DFT results

SnS, doped with 10^18 cm⁻³ Na, grown at 685 °C with anion share 1 and 10^−2.5 bar of hydrogen, annealed at 275 °C
functional: r2SCAN
remark: hydrogen from H2 or its compound with the anion, whichever gives it the lower chemical potential; in holes, at the solubility limit
base-10 logarithm of the doping limit per cm³: 20.72